DFT results

When the neutral Ir vacancy in AlIrNiY₂ (Imm2, orthorhombic) (supercell of 30 atoms) is calculated with DFT (r2SCAN), the mean radial displacement of the defect's first coordination shell (positive outward) is 0.027 angstrom and the maximum atomic displacement in the host lattice is 0.080 angstrom.
When a substitutional Zn impurity at the Pd site (5-fold site) in Ba₂Ga₄Pd₃Pt (C222, orthorhombic) (1-in-9 replacement) is calculated with DFT (r2SCAN), the density of states within about 0.4 eV of the Fermi energy is 0.496 states/eV per atom.
We ran PBEsol+DMFT on Cs4CrSe4 (I-42m) and found that its largest local d moment surviving at long times in the paramagnet is 2.249 μB and its largest instantaneous d-shell magnetic moment is 2.678 μB.
When a substitutional Ge impurity at the Si site in Co₃Sc₂Si (P6₃/mmc, hexagonal) (1-in-6 replacement) is calculated with DFT-PBEsol, the density of states within about 0.4 eV of the Fermi energy is 0.994 states/eV per atom.
When the (110) surface of AgC₂Na (P4/mmm, tetragonal) (7.9 Å thick) is calculated with DFT-PBEsol, the IP is 5.40 eV.
When ordered InTe₀.₅S₂.₅ (P1, triclinic) is calculated with DFT-PBEsol, the bulk modulus B is 19 GPa.
We ran DFT (r2SCAN) on a substitutional Ni impurity at the Mn site in Al₂MnV (P4/mmm, tetragonal) (1-in-8 replacement) and found that its density of states within about 0.4 eV of the Fermi energy is 0.620 states/eV per atom, its spin polarisation of the electronic states near the Fermi level is -12.56 %, its total spin magnetic moment of the cell is 21.44 μB and its largest on-site spin moment is 2.868 μB.
We ran DFT (r2SCAN) on Cl₆CoLiRb₂ (P-3m1, trigonal) and found that its lattice parameter along the a axis is 6.922 angstrom and its c lattice constant is 5.958 angstrom.
We ran MS2 on CGeHf₆Si₂Ta₂ (C2, monoclinic) (remark: doubtful: it includes the strain energy of another functional's geometry) and found that its alloy formation enthalpy from the Aem2 parent compounds Hf₃TaSiGe and Hf₃TaSiC is 55.44 meV per atom.
We ran HSEsol on Al₅Co₂Ni₂Pt (P4mm, tetragonal) and found that its density of states within about 0.4 eV of the Fermi energy is 0.281 states/eV per atom.
When CdSe₅Sn₄ (I4/mmm, tetragonal) is calculated with DFT (r2SCAN), the density of states within about 0.2 eV of the Fermi energy is 0.032 states/eV per atom.
When Ga2SbP (Pmc21) is calculated with B3LYP (remark: doubtful: it includes the strain energy of another functional's geometry), the alloy formation enthalpy from the P63mc parent compounds GaP and GaSb is 57.60 meV per atom.
We ran DFT-PBEsol on the (11-20) surface of AlAu₂MgZn (P3m1, trigonal) (6.7 Å thick) (remark: doubtful) and found that its work function is 4.34 eV.
We ran DFT (r2SCAN) on a substitutional Ga impurity at the B site (site 3 of 3) in AlB₆N₇ (C2, monoclinic) (1-in-24 replacement) and found that its lattice parameter along the a axis is 8.353 angstrom, its lattice parameter b is 3.763 angstrom, its c lattice constant is 5.979 angstrom, its average of the 4 shortest interatomic distances from the doping site is 1.833 angstrom and its ΔV/V (per-atom volumes) is 2.738 %.
When a substitutional Ba impurity at the La site in LaO₂ (Immm, orthorhombic) (1-in-10 replacement) is calculated with PBEsol+D3 (remark: doubtful: the moment doesn't fit the electron count, so bands are partly filled on this k-mesh), the total spin magnetic moment of the cell is 0.551 μB and the largest on-site spin moment is 0.047 μB.
We ran DFT (r2SCAN) on the (001) surface of Pt₈Sn (I4/mmm, tetragonal) (5.9 Å thick) and found that its average nearest-neighbour interatomic distance is 2.746 angstrom, its film thickness measured between the outermost atomic centers is 4.459 angstrom and its shortest interatomic contact is 2.723 angstrom.
When a (111) surface slab of Rh₃Ti (~13 Å thick) is calculated with DFT-PBEsol, the lattice parameter along the a axis is 5.373 angstrom, the average nearest-neighbour interatomic distance is 2.602 angstrom and the separation of the outermost nuclei along the surface normal is 10.88 angstrom.
We ran DFT (r2SCAN) on the (100) surface of B₂Ti₂W (P4/mbm, tetragonal) (9.0 Å thick) and found that its average nearest-neighbour interatomic distance is 2.107 angstrom, its film thickness measured between the outermost atomic centers is 7.926 angstrom and its shortest interatomic contact is 1.738 angstrom.
When As substituting for P in NaAg2PS4 (I-42m) (1 in 4) is calculated with DFT (r2SCAN), the substitutional energy is 0.98 eV.
When a neutral Se vacancy (next to 1 Pt and 2 Sn) in a sheet of TiSn2Pt2Se10 (30-atom cell) is calculated with DFT (r2SCAN), the separation of the outermost nuclei along the surface normal is 3.376 angstrom, the mean radial displacement of the defect's first coordination shell (positive outward) is 0.162 angstrom and the maximum atomic displacement in the host lattice is 0.225 angstrom.
We ran hybrid DFT (HSE06) on the (010) surface of FeAuSb4 (P21/c) (12.8 Å film) (remark: doubtful: it includes the strain energy of another functional's geometry) and found that its surface formation energy is 0.28 J m⁻².
We ran DFT-PBEsol on C₂N₄Si (Pn-3m, cubic) and found that its atomic volume is 21.2 Å³ per atom.
When an isolated sheet of BO₃Sb is calculated with HISS, the IP is 7.19 eV.
When the (10-10) surface of Co₂Ga₄RuY (R-3m, rhombohedral) (4.7 Å thick) is calculated with DFT-PBEsol, the surface formation energy is 1.70 J m⁻².
We ran r2SCAN+SOC on AlAu₃Y₄ (Pmm2, orthorhombic) and found that its density of states within about 0.4 eV of the Fermi energy is 0.728 states/eV per atom.
We ran SOGGA on the (001) surface of NiPt₃Ta (C2/c, monoclinic) (8.9 Å thick) and found that its work function is 5.18 eV.
When a substitutional Na impurity at the Cu site (site 2 of 2) in kesterite-type Cu₂GeTe₄Zn (1-in-8 replacement) is calculated with hybrid DFT (HSE06), the substitutional energy is -0.60 eV.
When an isolated sheet of copper trifluoride (CuF₃) is calculated with HISS, the IP is 12.71 eV.
We ran DFT (r2SCAN) on the (100) surface of CoFe₂Ni₃ (Cmmm, orthorhombic) (5.2 Å thick) and found that its surface formation energy is 2.59 J m⁻².
We ran MACE-MPA-0 (machine-learned potential) on ordered PbS₀.₅Se₀.₅ (Cm, monoclinic) and found that its VRH shear modulus G is 21.31 GPa, its polycrystalline Young's modulus (Hill) is 54.53 GPa and its Hill-averaged Poisson ratio is 0.280.
We ran vdW-DF on molybdenum(IV) bromide (MoBr₄) (C2/m, monoclinic) and found that its E_f is -0.90 eV atom⁻¹. As measured, MoBr4 (phase not stated) has a formation enthalpy of -0.666 eV/atom (298 K).
When Cs₆Na₂Pb₇Sb (Cm, monoclinic) (middle dopant pair) is calculated with DFT-PBEsol (remark: doubtful), the energy of the pair relative to the two isolated defects is 0.103 eV.